Computed values

HSE06 predicts that the point defect C_N in sinoite (Si2N2O) (in its lowest form at each charge) (remark: not checked against measurements) has a lowest principal value of the elastic dipole (positive if it expands the crystal) (charge -1, Fermi level at the valence band top) of 3.0 eV, a middle principal value of the elastic dipole (positive if it expands the crystal) (charge -1, Fermi level at the valence band top) of 7.2 eV and a highest principal value of the elastic dipole (positive if it expands the crystal) (charge -1, Fermi level at the valence band top) of 9.0 eV. r²SCAN molecular dynamics predicts that a knocked-on oxygen atom in aluminum oxide Al2O3 (corundum structure, bonded to 4 Al, 190-atom cell at 0 K, kicked about 3° off [10-10], 39° from pointing at a bonded neighbour, on a line that passes 0.2 Å from the O atom 2.9 Å ahead) has a greatest kinetic energy of any other atom (after a recoil of 35.7 eV) of 5.2 eV, a greatest kinetic energy of any other atom (after a recoil of 42.8 eV) of 8.6 eV, a greatest kinetic energy of any other atom (after a recoil of 51.4 eV) of 13.2 eV, a greatest kinetic energy of any other atom (after a recoil of 56.3 eV) of 16.1 eV and a greatest kinetic energy of any other atom (after a recoil of 61.6 eV) of 19.4 eV. ωB97M-V/C-PCM//B3LYP-D4 gives Si–O bond scission in Si(CH3)(OH)2–OSiH3 (low-k SiCOH cluster model) by HF together with H3O⁺ in water (3 further explicit waters, etchant at 1 mol/L, its parts already together, associative path) (remark: this method missed its lab check) a Gibbs energy of the reactant complex relative to the separated reactants (25 °C) of 27.7 kJ/mol, a Gibbs energy of the first transition state relative to the separated reactants (Si-F forms and 3 H transfers, 25 °C) of 60.5 kJ/mol, a Gibbs energy of the first intermediate relative to the separated reactants (adduct, 25 °C) of 21.9 kJ/mol, a Gibbs energy of the second transition state relative to the separated reactants (H transfer, 25 °C) of 48.6 kJ/mol, a Gibbs energy of the second intermediate relative to the separated reactants (adduct, 25 °C) of 41.4 kJ/mol and a Gibbs energy of the product complex relative to the separated reactants (25 °C) of 3.3 kJ/mol. r²SCAN predicts that the 10 non-hydroxyl O atoms (those within 4 Å of the defect) at interstitial H (charge -1; as a hydroxyl; nearest metals Zn at 2.2 Å, Zn at 2.3 Å, In at 2.5 Å, Zn at 2.7 Å and Zn at 2.9 Å) in amorphous In-Ga-Zn-O (In:Ga:Zn = 1:1:4) (remark: not checked against measurements; a learned potential made the glass; metals trap two of the electrons, and in HSE06 such forms are almost never as stable as charge +1; includes a lasting rearrangement of the glass; without the cell's charged background, about 0.2 eV higher per unit of positive charge) has a mean initial-state O 1s binding-energy shift (relative to the same atoms without the defect) of -0.03 eV.